gaseous MoOBr2 was studied in PBE0-D3(BJ)//ωB97X-D3(BJ) (remark: the singlet is spin-contaminated, so the true gap may be twice this), where its energy of the singlet relative to the triplet equals 28.4 kJ/mol.
Within B3LYP-D4/C-PCM, the second transition state in the aqueous oxidation of the Si-Si bond of Si(SiH3)(OH)2-SiH3 (a cluster model of silicon) by H2O2 with NH3 (3 further explicit waters, etchant at 1 mol/L, its parts already together, multistep oxidation; at this point: Si-O forms, Si-Si breaks, O-O breaks and H transfer) is found to have a Si-Si distance (bond to the leaving group) of 2.477 Å and a magnitude of the imaginary frequency of 353 cm-1.
gaseous CoBr2⁻ (triplet, anion of: cobalt dibromide) was studied in ωB97X-D3(BJ), where its Co-Br distance (center to ligand) equals 2.314 Å and its Br-Co-Br angle equals 180 degrees.
The reaction Ru(dmbd)(CO)3 → Ru(dmbd)(CO)2* + CO (Ru(dmbd)(CO)3 = tricarbonyl(2,3-dimethylbutadiene)ruthenium) on OH/NH-covered β-Si3N4(0001), with 6.0 OH nm⁻² and 6.0 NH nm⁻² (1.50 nm² supercell, gas pressure 10 Pa) was studied in transition-state theory on HSE06-D3(BJ)//r²SCAN+rVV10 (remark: not checked against measurements; the slab has a lower form; with estimated vibrations), where its Arrhenius activation energy of desorption of the gaseous product (250 °C) equals 0.14 eV and its log10 of the rate constant of desorption of the gaseous product in s⁻¹ (250 °C) equals 11.9.
The jump of one host Ca atom into a neighboring Ca vacancy in CaSi (Cmcm) (3.9 Å jump with fractional vector 0, 0, -1) was studied in PBEsol + a wind-force scattering model (remark: the same calculation in r2SCAN missed its lab check; the calculated sign isn't robust), where its electron-wind coefficient K, the wind's effective charge times the resistivity (negative if pushed along the electron flow) (current along the jump) equals -54 μΩ cm.
An O atom (bonded to 1 In, 2 Ga and 1 Zn; to 1 In and 2 Ga without the defect; 3.32 Å from the defect) at an O vacancy (charge 0; the missing O was bonded to 1 In, 1 Ga and 2 Zn; nearest metals In at 1.5 Å, Zn at 2.2 Å, Zn at 2.3 Å, Ga at 2.7 Å and Zn at 3.5 Å) in non-crystalline In–Ga–Zn oxide with [In]:[Ga]:[Zn] = 1:1:2 was studied in LAK on r²SCAN geometries (remark: such values missed their lab check; a learned potential made the glass), where its quadrupole coupling C_Q of ¹⁷O equals 2.96 MHz.
A F(N) center in hexagonal GaN (charge +1, spin 1/2, about Cs symmetry, nucleus: N with 4 Ga at 1.91 to 1.97 Å, 3.77 Å from the atom with the most spin, mean of 2 alike) was studied in hybrid DFT (HSE06) (remark: this charge is never the stable one), where its principal ¹⁴N hyperfine value (smallest in size) equals 6.11 MHz, its principal ¹⁴N hyperfine value (middle in size) equals 6.14 MHz, its principal ¹⁴N hyperfine value (largest in size) equals 8.31 MHz and its core-polarization part of the isotropic ¹⁴N hyperfine coupling equals -0.52 MHz.
Within DFT (r2SCAN), a Zn atom (bonded to 4 O; 2.52 Å from the defect) at interstitial H (charge +1; as a hydroxyl; nearest metals Zn at 2.4 Å, Zn at 2.4 Å, Zn at 2.4 Å, Zn at 2.5 Å and Zn at 2.5 Å) in a-InZnO (In:Zn = 1:5) (remark: not checked against measurements; a learned potential made the glass; without the cell's charged background, about 0.2 eV higher per unit of positive charge; with the core hole its sign may differ) is found to have an initial-state Zn 1s binding-energy shift (relative to its element's mean in the defect-free film) of 0.23 eV and an initial-state Zn 1s binding-energy shift (relative to the same atom without the defect) of -0.09 eV.
Within rev-vdW-DF2, SiH3SiH2SiH2 adsorbed on Ni/Si-terminated NiSi(111) is found to have a shortest bond from adsorbate Si to surface Si of 2.32 Å, a shortest bond from adsorbate Si to surface Ni of 2.55 Å, a shortest bond from adsorbate H to surface Ni of 1.71 Å, a longest Si-H bond length within the adsorbate of 1.60 Å and a longest Si-Si bond length within the adsorbate of 2.36 Å.
Within DFT (r2SCAN), Y-substituted wurtzite Al0.75Sc0.25N (8.33% cation-site substitution) ((0001) film, εxx = εyy = +3%, single SQS cell (Al32Sc12Y4N48), lowest unconstrained switching pathway found, 48 f.u. switched) (remark: not checked against measurements) is found to have a switching barrier of 45.2 meV per formula unit.
Within DFT (r2SCAN), an O atom (bonded to 2 Ga and 1 Zn; 2.97 Å from the defect) at an O vacancy holding one H (charge +1; as H on metal; the missing O was bonded to 2 In, 1 Ga and 1 Zn; nearest metals In at 2.0 Å, Zn at 2.1 Å, Ga at 2.2 Å, In at 2.8 Å and Zn at 3.2 Å) in amorphous InGaZnO4 (remark: not checked against measurements; a learned potential made the glass; without the cell's charged background, about 0.2 eV higher per unit of positive charge; with the core hole its sign may differ) is found to have an initial-state O 1s binding-energy shift (relative to its element's mean in the defect-free film) of 0.60 eV and an initial-state O 1s binding-energy shift (relative to the same atom without the defect) of 0.00 eV.
the gas-phase reaction NH2Cl → NHCl + H was studied in PBE0-D3(BJ), where its N-H distance to the leaving ligand in the reactant equals 1.015 Å, its total Wiberg-Mayer bond order to the leaving ligand equals 0.88, its relaxed force constant of the bond that breaks equals 685 N/m, its Bader charge on the leaving ligand in the reactant equals 0.39 e and its electronic dissociation energy to unrelaxed fragments equals 404 kJ/mol.